First-principles data

MnFe2Co3 (space group P4/mmm, No. 123) (double counting: fixed, kelvin: 600) was studied in r2SCAN+DMFT at 600 K with a fixed double counting, where its magnetic-ion character at the poorer band edge in DMFT, set to 0 if gapless or if a wide band determines the gap equals 0.00 %. Ni3Cu (space group I4/mmm, No. 139) (double counting: fixed, kelvin: 600) was studied in r2SCAN+DMFT at 600 K with a fixed double counting, where its magnetic-ion character at the poorer band edge in DMFT, set to 0 if gapless or if a wide band determines the gap equals 0.00 %. Within r2SCAN+DMFT at 600 K, Ca2Ru2O7 (space group Fd-3m) (double counting: following, kelvin: 600) is found to have a magnetic-ion character at the poorer band edge in DMFT, set to 0 if gapless or if a wide band determines the gap of 0.00 %. α-Sr2VO4 (space group I4/mmm) (double counting: following, kelvin: 600) was studied in r2SCAN+DMFT at 600 K, where its magnetic-ion character at the poorer band edge in DMFT, set to 0 if gapless or if a wide band determines the gap equals 0.00 %. Within r2SCAN+DMFT at 600 K with a fixed double counting, Fe3Al3Si2 (space group P-1) (double counting: fixed, kelvin: 600) is found to have a magnetic-ion character at the poorer band edge in DMFT, set to 0 if gapless or if a wide band determines the gap of 0.00 %. Within r2SCAN+DMFT at 600 K with a fixed double counting, Hf2Mn (space group Fd-3m, No. 227) (double counting: fixed, kelvin: 600) is found to have a magnetic-ion character at the poorer band edge in DMFT, set to 0 if gapless or if a wide band determines the gap of 0.00 %. Within r2SCAN+DMFT at 600 K with a fixed double counting, Co5Ga (space group C2/m, No. 12) (double counting: fixed, kelvin: 600) is found to have a magnetic-ion character at the poorer band edge in DMFT, set to 0 if gapless or if a wide band determines the gap of 0.00 %. Within r2SCAN+DMFT at 600 K with a fixed double counting, ThFe2Ge2 (space group I4/mmm, No. 139) (double counting: fixed, kelvin: 600) is found to have a magnetic-ion character at the poorer band edge in DMFT, set to 0 if gapless or if a wide band determines the gap of 0.00 %.